Calculated properties

Compound	Case	Method	Remark	Log10 of the binding constant at 25 °C
the aqueous equilibrium [Bi(NH2OH)(H2O)7]³⁺ + NH2OH ⇌ [Bi(NH2OH)2(H2O)6]³⁺ + H2O	ligand, in any protonation state: hydroxylamine	r2SCAN-D4/SMD//B3LYP-D4 with no outer waters	the same calculation in ωB97M-V/SMD missed its lab check; the method's mean absolute error on like measurements is 10.1 log units	3.6